Computed values

Q: What does transition-state theory with Eckart tunneling on r²SCAN-D4//ωB97X-D3(BJ) give for the gas-phase reaction Hf(CH3O)3Cp + Si(NH2)4 → Hf(CH3O)3(NH2) + Si(NH2)3(cyclo[CHCHCHCHCH]) (second reactant: a molecular model of an amino group; surface modeled: silicon nitride) (remark: not checked against measurements; another of the model's groups binds in the highest saddle, which may lie too low)?
A: The decadic logarithm of the reaction rate constant in cm³ per molecule per second at 100 °C in the high-pressure limit is -29.0, the decadic logarithm of the reaction rate constant in cm³ per molecule per second at 200 °C in the high-pressure limit is -26.4, the decadic logarithm of the reaction rate constant in cm³ per molecule per second at 300 °C in the high-pressure limit is -24.7 and the decadic logarithm of the reaction rate constant in cm³ per molecule per second at 400 °C in the high-pressure limit is -23.5.

Task: estimate the transition-state theory with Eckart tunneling on PW6B95-D3(BJ)//ωB97X-D3(BJ) result for the gas-phase oxidative addition Ru(dmbd)(CO)2 + SiH2Cl2 → Ru(SiH2Cl)(dmbd)Cl(CO)2 (dmbd: 2,3-dimethylbutadiene) (remark: the same calculation in ωB97M-V missed its lab check on rates; part of the path wasn't followed, so the barrier may be higher; overstated, as the saddle lies below the reactants; may be far slower at low pressure).
Answer: decadic logarithm of the reaction rate constant in cm³ per molecule per second at 100 °C in the high-pressure limit -15.6, decadic logarithm of the reaction rate constant in cm³ per molecule per second at 200 °C in the high-pressure limit -15.7, decadic logarithm of the reaction rate constant in cm³ per molecule per second at 300 °C in the high-pressure limit -15.8 and decadic logarithm of the reaction rate constant in cm³ per molecule per second at 400 °C in the high-pressure limit -15.8

Q: What does transition-state theory with Eckart tunneling on CCSD(T)//ωB97X-D3(BJ) give for the gas-phase abstraction MoO2F2 + CH3 → MoO2F + CH3F (remark: not checked against measurements; a large T1 diagnostic; its basis overbinds saddles with such heavy atoms, so the barrier is probably too low)?
A: The decadic logarithm of the reaction rate constant in cm³ per molecule per second at 100 °C in the high-pressure limit is -29.7, the decadic logarithm of the reaction rate constant in cm³ per molecule per second at 200 °C in the high-pressure limit is -26.2, the decadic logarithm of the reaction rate constant in cm³ per molecule per second at 300 °C in the high-pressure limit is -23.8 and the decadic logarithm of the reaction rate constant in cm³ per molecule per second at 400 °C in the high-pressure limit is -22.2.

Task: estimate the transition-state theory with Eckart tunneling on ωB97M-V//ωB97X-D3(BJ) result for the gas-phase silylation SiHCl3 + SiHCl3 → Si2Cl6 + H2 (remark: not checked against measurements).
Answer: decadic logarithm of the reaction rate constant in cm³ per molecule per second at 100 °C in the high-pressure limit -56.2, decadic logarithm of the reaction rate constant in cm³ per molecule per second at 200 °C in the high-pressure limit -47.6, decadic logarithm of the reaction rate constant in cm³ per molecule per second at 300 °C in the high-pressure limit -41.9 and decadic logarithm of the reaction rate constant in cm³ per molecule per second at 400 °C in the high-pressure limit -37.9